Crystal, Space group, Case, Method, Result
tetragonal Ba₂Lu₂O₅, P4/mmm, -3% biaxial strain in the (001) plane, PBEsol, min. optical phonon freq. at Γ (imag. as negative) -32.91 1/cm; ⟨ε_∞⟩ 4.483; polarization-averaged long-wavelength refractive index 2.117; linear birefringence (e-ray index minus o-ray index) 0.021
Ga4PAsSb2, I-4, -, PBEsol, "min. optical phonon freq. at Γ (imag. as negative) 63.12 1/cm; average lattice thermal conductivity at 300 K 17.32 W/(m K); κ_L (⊥ c, 300 K) 17.76 W/(m K); lattice contribution to the c-axis thermal conductivity at 300 K 16.44 W/(m K); Tr(κ_L)/3 at 300 K with zero isotopic mass variance 17.67 W/(m K)"
tetragonal Fe₄Pt₅, I4/mmm, -, MACE-MPA-0 (machine-learned potential), min. optical phonon freq. at Γ (imag. as negative) 66.80 1/cm
rhombohedral Bi2Se3, R-3m, -, PET-OMAD-S+D3(BJ) (machine-learned potential), min. optical phonon freq. at Γ (imag. as negative) 46.21 1/cm
monoclinic InGaAs₂, Cm, "+1.5% biaxial strain in the (001) plane, other dimensions held", r2SCAN, min. optical phonon freq. at Γ (imag. as negative) 46.27 1/cm
rhombohedral Ga₇AlAs₇Sb, R3m, -, PBEsol, "min. optical phonon freq. at Γ (imag. as negative) 28.34 1/cm; average lattice thermal conductivity at 300 K 19.76 W/(m K); κ_L (⊥ c, 300 K) 22.85 W/(m K); lattice contribution to the c-axis thermal conductivity at 300 K 13.56 W/(m K); Tr(κ_L)/3 at 300 K with zero isotopic mass variance 20.07 W/(m K)"
Ta6O, C2/m, -1.2% biaxial strain in the (001) plane, SevenNet-0 (machine-learned potential), min. optical phonon freq. at Γ (imag. as negative) 37.77 1/cm
monoclinic Ta₃Nb₃As₃Sb₂P, C2, "-2.25% biaxial strain in the (001) plane, other dimensions held", PBEsol, min. optical phonon freq. at Γ (imag. as negative) 85.22 1/cm